1. CaCd2P2 (P-3m1), -0.8% uniaxial strain along [11-20]: DFT-PBEsol (remark: doubtful) average high-frequency dielectric constant 12.11, directionally averaged long-wavelength refractive index 3.480
2. Cu<sub>3</sub>TeS<sub>3</sub>Cl (No. 160): DFT-r2SCAN (remark: doubtful) average high-frequency dielectric constant 8.879, directionally averaged long-wavelength refractive index 2.980